| Crystal | Space group | Case | Functional | Remark | Result |
|---|---|---|---|---|---|
| monoclinic HfO2 | No. 14 | Mg–Ba defect pair (MgHf–BaHf) | HSE06 | the host may rearrange around Ba_Hf–Mg_Hf(-2) | metastable (-/2-) defect level above the top of the valence band 1.02 eV; metastable (-/2-) defect level below the bottom of the conduction band 4.66 eV; metastable (2-/3-) defect level above the top of the valence band 2.65 eV; metastable (2-/3-) defect level below the bottom of the conduction band 3.04 eV |
| monoclinic ZrO2 | P21/c | Ca on Zr's site next to F on O's site | HSE06 | the host may rearrange around Ca_Zr–F_O(+1) | metastable (+/0) defect level above the top of the valence band 1.54 eV; metastable (+/0) defect level below the bottom of the conduction band 3.67 eV |
| GaN | - | Li–Cd defect pair (LiGa–CdGa) | HSE06 | - | metastable (-/2-) defect level above the top of the valence band 1.01 eV; metastable (-/2-) defect level below the bottom of the conduction band 2.19 eV |
| theta-Al2O3 | - | H–vacancy defect pair (H(i)–Vac(O)) | r2SCAN | the atom fills the vacancy | metastable (+/0) defect level above the top of the valence band 4.69 eV |